{"compound": "Si dangling bond (Si_3≡Si•) with added Cl near the HfSiO4/Si(001) interface", "system": "distance from interface 2 0.6 Å, within Si, underside (001) face adjoining HfSiO4", "method": "HSE06", "remark": "one site in one model; shallow levels aren't counted; a lower structure may be missing", "q for all EF within the Si band gap [e]": 0.00}
{"compound": "amorphous multicomponent oxide with In, Ga and Zn cations in a mole ratio of 3:2:1", "system": "Zn atom (bonded to 5 O at 2.01 to 2.11 Å), pristine structure from quench run 7", "method": "r2SCAN", "remark": "such values missed their lab check; a learned potential made the glass", "QCC C_Q for Zn-67 [MHz]": 18.6, "asymmetry parameter η of the electric field gradient tensor": 0.61}
{"compound": "bare zinc-blende ZnS(110)", "system": "O atom (bonded to S and Zn of the surface; O-surface S 1.51 Å, O-surface Zn 1.96 Å; one of 2 alike) of reacted O3 (split into 3 × O (on S and Zn)), coverage 0.82 per nm²", "method": "PBEsol ΔSCF on r2SCAN+rVV10 geometries", "remark": "its lab check passed, but had no case like this; other products may be lower", "O 1s BE (vs. E_vac of the adsorbate-free surface, one-point calibration to experiment) [eV]": 536.63}
{"compound": "gaseous PMe(tBu)", "system": "name: (tert-butyl)(methyl)phosphorus", "method": "ωB97M-V//ωB97X-D3(BJ)", "remark": "not checked against measurements", "adiabatic IE [eV]": 7.17}
{"compound": "cubic Y2O3", "space_group": "#206", "system": "defect pair of N replacing O and a missing Y atom, charge +1, spin 1/2, on the Y site with 6 O at a mean 2.28 Å, about C1 symmetry, nucleus: N with 2 O at 1.36 Å and 2 Y at 2.87 to 2.94 Å, part of the defect and with the most spin", "method": "r2SCAN on HSE06 geometries", "¹⁴N nuclear quadrupole coupling constant [MHz]": 4.97, "N↑ − N↓ in the atom's Voronoi cell [electrons]": 0.633}
{"compound": "hydroxylated m-ZrO2(001) with 7.5 bridging OH per nm²", "system": "etch step HBr(g) → Br (on 1 Zr) + H (on 1 O) (HBr splitting its H-Br bond, starting over Zr and O), in-plane cell area of 1.07 nm²", "method": "r2SCAN+rVV10", "remark": "not checked against measurements", "relative energy of the product (separated reactants = 0) [eV]": -1.61}
{"compound": "amorphous In-Ga mixed oxide with a molar In-to-Ga ratio of 1:5", "system": "Ga atom (bonded to 4 O and 1 H; to 4 O without the defect; 2.11 Å from the defect) at interstitial H (charge -1; as H on metal; nearest metals Ga at 1.6 Å, Ga at 2.1 Å, In at 2.9 Å, Ga at 3.0 Å and Ga at 3.0 Å)", "method": "LAK on r2SCAN geometries", "remark": "such values missed their lab check; a learned potential made the glass; usually not the lowest form at this charge", "⁷¹Ga QCC (C_Q) [MHz]": -12.7}
{"compound": "a-ZrSiO4", "system": "one N2 molecule, at one cell's bottleneck, in a ring of 1 Zr, 6 Si and 7 O atoms, centred 1.69 Å from the nearest atom of the undisturbed glass, closest contact N to O 2.46 Å, at the transition state", "method": "r2SCAN+rVV10", "remark": "a learned potential made the glass", "highest harmonic frequency from the guest-only partial Hessian [1/cm]": 2450, "harmonic vibrational frequency of the guest's 2nd highest mode with the glass atoms frozen [1/cm]": 360, "3rd highest harmonic normal-mode frequency of the gas species with the glass network fixed [1/cm]": 340, "ω_harm of the guest (4th highest mode, fixed host) [1/cm]": 240, "ω_harm of the guest (5th highest mode, fixed host) [1/cm]": 230}